Q: What does DFT-r2SCAN give for an In atom (bonded to 5 O; to 6 O without the defect; 2.34 Å from the defect) at an O vacancy (charge +2; the missing O was bonded to 2 In and 2 Zn; nearest metals Zn at 2.1 Å, In at 2.3 Å, Zn at 2.5 Å, In at 3.0 Å and In at 3.6 Å) in amorphous In-Zn mixed oxide with a molar In-to-Zn ratio of 1:1 (remark: not checked against measurements; a learned potential made the glass; includes a lasting rearrangement of the glass; without the cell's charged background, about 0.2 eV higher per unit of positive charge; with the core hole its sign may differ)?
A: The In 1s XPS binding energy shift (initial-state approximation) referenced to the mean of all In sites in the defect-free film is 0.42 eV and the change in the atom's initial-state In 1s binding energy on introducing the defect is 0.49 eV.

Task: estimate the rev-vdW-DF2 result for the band of the O-H stretch of weakly hydrogen-bonded OH bonded to two Al (3 modes per cell) at the reacting site after the step O-H* + HfI4 → O-HfI3* + HI on hydroxylated α-Al2O3(0001) with a bridging OH density of 15.3 nm⁻² (simulation cell of 1.4 nm²) (remark: not checked against measurements; the product may have lower forms).
Answer: infrared intensity I_⊥ (per cell, field perpendicular to the surface plane) 140 km/mol

Q: What does RPBE//rev-vdW-DF2 give for splitting of chemisorbed N(CH3)2 into adsorbed CH3NCH2 and a hydrogen adatom on Al-terminated Ni2Al3(10-11) (remark: not checked against measurements)?
A: The reaction energy with each species adsorbed separately is -0.09 eV.

Q: What does LAK on r2SCAN geometries give for an In atom (bonded to 6 O; 2.89 Å from the defect) at interstitial H (charge -1; as a hydroxyl; nearest metals In at 2.4 Å, In at 2.5 Å, In at 2.5 Å, In at 2.9 Å and Ga at 3.2 Å) in amorphous In-Ga mixed oxide with a molar In-to-Ga ratio of 2:1 (remark: such values missed their lab check, which had only other elements; a learned potential made the glass; it may ionize in a larger cell; metals trap two of the electrons, and in HSE06 such forms are almost never as stable as charge +1; includes a lasting rearrangement of the glass)?
A: The ¹¹⁵In C_Q is -306 MHz.